LDA gives neutral interstitial S (S_i) in demicheleite-(Cl) (BiSCl) (Pnma, No. 62) (24-atom cell, from the pure elements) (remark: doubtful: it includes the strain energy of another functional's geometry) an E_form of 1.11 eV.

PBEsol gives a (101) slab of PtSi4 (P4/nbm, No. 125) (3.6 Å film) an electron work function of 4.40 eV.

HSE06@PBE predicts that the (010) surface of RbBSe3 (P21/c) (6.1 Å film) has a calculated energy gap of 2.81 eV.

MACE-MPA-0+D3(BJ) (machine-learned potential) gives YScInN3 (P3m1) a volume per atom of 12.8 Å3/atom.

PBE predicts that the (100) surface of KLi2PS4 (I-42m) (13.0 Å film) has a surface energy of 0.24 J m⁻².

PBEsol predicts that the (110) surface of TiCoBi (F-43m) (10.5 Å film) has an E_vac − E_CBM of 4.03 eV.

LDA gives a (110)-cut slab of LuAuSn (about 7 Å thick) a calculated energy gap of 0.00 eV.

PBEsol gives a substitutional C impurity at the B site (CB) in YRu3B2 (P6/mmm, No. 191) (16.7% C) a density of electronic states g(E) within roughly 0.4 eV on either side of the Fermi level of 0.604 states/eV per atom.

PBE gives a two-dimensional (2D) nanosheet of GeS an E_vac − E_CBM of 3.31 eV.

rev-vdW-DF2 gives Cl substituting for Br in InBr (Cmcm) (1 in 12) a unit cell dimension a of 4.491 Å, a b-axis lattice constant of 12.33 Å, a unit-cell edge length c of 4.617 Å, an avg. dopant–NN distance (5 neighbors) of 3.132 Å and a relative change in volume per atom of -0.730 %.

WC gives a neutral Zn vacancy in Mg2HgZnO4 (Amm2) (32-atom cell) a calculated width of the largest electronic gap close to E_F of 1.063 eV and a calculated E_LUMO − E_HOMO of 0.071 eV.

PBEsol predicts that a (110) slab of TiSnSe4 (Imma, No. 74) (5.2 Å film) has an E_vac − E_CBM of 5.14 eV.

PBEsol+D3(BJ) predicts that SrGa2 (P6/mmm, No. 191) has a density of electronic states g(E) within roughly 0.4 eV on either side of the Fermi level of 0.453 states/eV per atom.

PBE gives SnGeO4 (P21/c, No. 14) an E_form of -1.53 eV atom⁻¹.

PBEsol predicts that a neutral vacant Au site (VAu) in AuCd (R-3m, No. 166) (32-atom cell) has an average nearest-neighbor outward relaxation at the defect site of -0.045 Å and a maximum atomic displacement in the host lattice of 0.066 Å.

vdW-DF-C09 predicts that the (100) surface of FeAlF5 (Immm) (7.2 Å film) has a maximum local spin moment of 3.670 μ_B.

PET-OMat-S (machine-learned potential) predicts that Ni8Al4Bi3Sb (Cm, No. 8) has a bulk modulus B_0 of 111 GPa.

PBEsol predicts that Ta2NbAsC2 (Pm, No. 6) has a volume per atom of 14.1 Å3/atom.

PBEsol predicts that a neutral S vacancy (next to 3 W) in a sheet of W2MoS6 (27-atom cell) has an E_vac − E_CBM of 4.47 eV.

LDA predicts that Ga2TeSe (Cm, No. 8) has a directional harmonic mean hole mass ⟨1/m_h*⟩⁻¹ of 0.367 mₑ.

PW91 gives HgMgZn4S4Se2 (Cm, No. 8) (remark: doubtful: it includes the strain energy of another functional's geometry) a mixing energy relative to HgZn5S4Se2 and HgMg5S4Se2 in the Cm structure of 4.850 meV atom⁻¹.

PBE predicts that Cu2TlSe2 (I4/mmm, No. 139) has a density of electronic states g(E) within roughly 0.2 eV on either side of the Fermi level of 0.446 states/eV per atom.

MACE-MPA-0 (machine-learned potential) predicts that a substitutional Mg impurity at the Zn site (MgZn) in ZnCd3O4 (P-43m, No. 215) (1 in 4) has a substitution energy E_sub of -2.42 eV.

MACE-MPA-0 (machine-learned potential) gives a (001) slab of Fe2RhCo (Cmcm, No. 63) (4.1 Å film) a surface energy of 1.98 J m⁻².

r2SCAN gives a (100) slab of Li2CaSiO4 (I-42m, No. 121) (7.6 Å film) a surface energy of 1.23 J m⁻².

PBE predicts that a (11-20) slab of 2H-GaSb (10.8 Å film) has an E_vac − E_CBM of 3.60 eV. As measured, GaSb (zincblende, F-43m) has an electron affinity of 4.03 eV (300 K).

HSEsol predicts that a (100) film of SiO2 (about 8 Å thick) has an E_vac − E_VBM of 10.01 eV.

PBE predicts that a (010) slab of Sc2Sb2SeTe5 (Cm, No. 8) (4.0 Å film) has an E_vac − E_VBM of 4.94 eV.

PBEsol gives a neutral vacant Cd site (VCd) (site 4 of 6) in Cd6ZnS7 (P1, No. 1) (28-atom cell) an average nearest-neighbor outward relaxation at the defect site of -0.124 Å and a maximum atomic displacement in the host lattice of 0.211 Å.

LDA gives a two-dimensional (2D) nanosheet of Sn2MgO3 (Cmme, No. 67) (1 layer) an E_vac − E_CBM of 2.63 eV.

PBEsol gives a neutral vacant Hf site (VHf) in HfZr2S6 (P-3m1, No. 164) (36-atom cell, from the pure elements) (remark: doubtful) an E_form of 3.56 eV.

AM05 predicts that Cu2AgTeS3Cl (Cm) has an E_form of -0.14 eV atom⁻¹.